B on O's site in HfSiO4 in I41/amd was studied in r2SCAN with HSE06 band edges (remark: the host's gap may be too narrow), where its (2+/3+) CTL above the VBM equals 3.57 eV, its (2+/3+) CTL below the CBM equals 3.67 eV, its (1+/2+) CTL above the VBM equals 3.88 eV, its (1+/2+) CTL below the CBM equals 3.37 eV, its (2-/1-) CTL above the VBM equals 5.27 eV and its (2-/1-) CTL below the CBM equals 1.98 eV.
Within CCSD(T)//ωB97X-D3(BJ), the gas-phase oxidative-addition pathway from RhH(CO)₃ + SiH₂Cl₂ to RhH(SiH₂Cl)Cl(CO)₃ (remark: the same calculation in ωB97M-V missed its lab check on activation energies; its basis overbinds saddles with such heavy atoms, so the barrier is probably too low) is found to have a ΔH‡ (298 K, singlet path, vs. separated reactants) of 56.6 kJ mol⁻¹.